Calculated properties

According to MS-PBEl, a (110) film of Au4Si (about 8 Å thick, with Cd for the outermost Au) has an average DOS within approximately ±0.2 eV of the Fermi level of 0.392 states/eV per atom.
According to PBEsol, the (001) surface of EuNiSi2 in Cmcm (8.0 Å film) (remark: not the ground state) has an average DOS within approximately ±0.2 eV of the Fermi level of 1.715 states/eV per atom, a spin polarization around the Fermi energy of 70.51 % and a largest local spin magnetic moment μ_spin of 6.728 μ_B.
According to r2SCAN, a (0001)-oriented Cl3Pu surface in P6_3/m, No. 176 (8.3 Å thick film) (remark: doubtful) has an average DOS within approximately ±0.2 eV of the Fermi level of 1.206 states/eV per atom and a spin polarization around the Fermi energy of 100 %.
According to HSE06, a (10-10)-oriented In3Pd2Sc3 surface in P-62m, No. 189 (19.2 Å thick film) has an average DOS within approximately ±0.2 eV of the Fermi level of 0.528 states/eV per atom.
At the HSE06 level, a (10-10)-oriented CoRu5 surface in R32, No. 155 (8.0 Å thick film) shows an average DOS within approximately ±0.2 eV of the Fermi level of 0.549 states/eV per atom, a spin polarization around the Fermi energy of 4.97 % and a largest local spin magnetic moment μ_spin of 2.347 μ_B.
At the r2SCAN level, a (110)-oriented MoPd2Si3 surface in Pmc2_1, No. 26 (9.6 Å thick film) shows an average DOS within approximately ±0.2 eV of the Fermi level of 0.379 states/eV per atom.
According to PBEsol, a (101)-oriented O2Pr2Te surface in I4/mmm, No. 139 (7.6 Å thick film) has an average DOS within approximately ±0.2 eV of the Fermi level of 2.384 states/eV per atom, a spin polarization around the Fermi energy of 100 % and a largest local spin magnetic moment μ_spin of 1.871 μ_B.
According to TM, a (11-20)-oriented PPdSr surface in P6_3/mmc, No. 194 (8.2 Å thick film) has an average DOS within approximately ±0.2 eV of the Fermi level of 0.655 states/eV per atom.